Computed values

HfMoSi in Pnma, +3.38% shear strain between [100] and [010] / PBEsol / density of states within about 0.4 eV of the Fermi level: 0.439 states/eV per atom / energy relative to the unstrained cell: 8.335 meV/atom / shear stress: 4.892 GPa